Calculated properties

[transition-state theory on optB88-vdW//r2SCAN+rVV10 (no better than guessing on published processes)] bare W(110) surface relative to amorphous SiO₂ with 4.1 OH nm⁻², initial uptake of methoxo(methyl)bis(methylcyclopentadienyl)hafnium after the inhibitor 3-hexyne (100 Pa; a layer with a one-molecule gap in each cell wherever it stays), precursor at 10 Pa (remark: r2SCAN+rVV10 missed its lab check on sticking probabilities; first steps on ideal surfaces, not a film's selectivity; one patch of a glass that a learned potential made; the reference surface relaxed to a lower form; the slab has a lower form; this approach missed its lab check on selectivity; uptake on W(110) is rough): log10 of the uptake rate on W(110) over that on SiO2 (150 °C) = -7.5, log10 of the uptake rate on W(110) over that on SiO2 (250 °C) = -7.6, log10 of the uptake rate on W(110) over that on SiO2 (350 °C) = -7.6